DFT results

Q³ α-cristobalite SiO2(101) surface (4.9 SiOH nm⁻²), band of the torsion of OH bonded to Si (the higher in wavenumber of 2 such; one mode per cell) at the reacting site after the step O-H* + SiPh(OMe)3 → O-SiPh(OMe)2* + MeOH, 1.6 nm² cell by PBEsol (remark: not checked against measurements; the product may have lower forms) -> integrated IR absorption intensity per cell, polarised along the surface normal 2.1 km/mol
Si(100)-(2×1), with one NH2 and one H on each dimer, and every NH2 on the same side of the row, band of the N-H stretch of weakly hydrogen-bonded NH bonded to two Si (one mode per cell) at the reacting site after the step N-H* + SiMe3(NMe2) → N-SiMe3* + HNMe2, 1.2 nm² cell by PBEsol (remark: not checked against measurements; the product may have lower forms) -> integrated IR absorption intensity per cell, polarised along the surface normal 0.7 km/mol
β-phase Si3N4 (0001) surface with areal densities of 6.0 NH2/nm² and 6.0 NH/nm², band of the bend of NH bonded to two Si (the higher in wavenumber of 2 such; 2 modes per cell) at the reacting site after the step N-H* + SiMe2(NMe2)2 → N-SiMe(NMe2)2* + CH4, 1.5 nm² cell by PBEsol (remark: not checked against measurements; the product may have lower forms; rough, from few k-points) -> absolute IR intensity A per cell (E ∥ surface, both directions summed) 200 km/mol
OH/H-terminated Ge(100)-(2×1) (one of each per dimer, all OH on the same side of the dimer row), band of the O-H stretch of OH bonded to Ge and Hf (one mode per cell) at the reacting site after the step O-H* + HfCl4 → O-HfCl3* + HCl, 1.3 nm² cell by PBEsol (remark: not checked against measurements; the product may have lower forms) -> integrated IR absorption intensity per cell, polarised along the surface normal 34 km/mol
hydroxylated α-Al2O3(0001) surface with 15.3 bridging OH groups per nm², band of the O-H stretch of weakly hydrogen-bonded OH bonded to two Al (one mode per cell) at the reacting site after the step O-H* + O-HfCl3* → (O)2HfCl2* + HCl (earlier: HfCl4 binds at O-H and loses Cl as HCl), 1.4 nm² cell by PBEsol (remark: not checked against measurements; the product may have lower forms; rough, from few k-points) -> absolute IR intensity A per cell (E ∥ surface, both directions summed) 270 km/mol
hydroxylated tetragonal SrTiO3(001), SrO-ended, with 3.3 OH that bridge two Sr and 3.3 lattice OH per nm², band of the O-H stretch of OH bonded to two Sr (4 modes per cell), 1.2 nm² cell by PBEsol (remark: not checked against measurements; the real surface's full reconstruction is left out) -> integrated IR absorption intensity per cell, polarised along the surface normal 29 km/mol
hydroxylated MgO(111), with 13.1 bridging OH per nm², band of the bend of OH bonded to three Mg (the higher in wavenumber of 2 such; 4 modes per cell) at the reacting site after the step O-H* + HfCl4 → O-HfCl3* + HCl, 0.9 nm² cell by PBEsol (remark: not checked against measurements; the product may have lower forms) -> integrated IR absorption intensity per cell, polarised along the surface normal 24 km/mol
clean Ru(0001), band of the C-H stretch of CH3 bonded to N (the 2nd highest in wavenumber of 5 such; 4 modes per cell) at the reacting site after the step Hf(NMe2)4 → Hf(NMe2)3* + NMe2*, 1.0 nm² cell by rev-vdW-DF2 (remark: not checked against measurements; the product may have lower forms) -> integrated IR absorption intensity per cell, polarised along the surface normal 95 km/mol